Calculated properties

crystal & case & method & remark & result \\
\hline
dried amorphous SiO2, with strained, exposed Si and 1.4 free OH per nm² & reaction O-H* + SiH3(NiPr2) → O-SiH3* + HNiPr2 (first ligand exchange), slab area 1.45 nm² per cell & r2SCAN+rVV10 & one patch of a glass that a learned potential made & H-N distance at the transition state (a bond that the reaction forms) 1.07 Å; Si-O distance at the transition state (a bond that the reaction forms) 2.65 Å; O-H distance at the transition state (a bond that the reaction breaks) 1.59 Å; Si-N distance at the transition state (a bond that the reaction breaks) 1.85 Å \\
(0001) surface of β-Si$_3$N$_4$ covered with NH$_2$ (6.0 nm⁻²) and NH (6.0 nm⁻²) & reaction Ga-N-H* + Ti(NMe2)4 → Ga-N-Ti(NMe2)3* + HNMe2 (next cycle's ligand exchange; following N-H* + GaMe3 → N-GaMe2* + CH4 and then N-GaMe2* + NH3 → N-GaMe(NH2)* + CH4 and then N-GaMe(NH2)* + NH3 → N-Ga(NH2)2* + CH4; the grafted Ga is bonded to one N and one NH2 of the surface), slab area 1.50 nm² per cell & r2SCAN+rVV10 & - & H-N distance at the transition state (a bond that the reaction forms) 1.35 Å; Ti-N distance at the transition state (a bond that the reaction forms) 2.34 Å; N-H distance at the transition state (a bond that the reaction breaks) 1.25 Å; Ti-N distance at the transition state (a bond that the reaction breaks) 2.42 Å; lower bound on the transition state's imaginary frequency 1041 cm-1 \\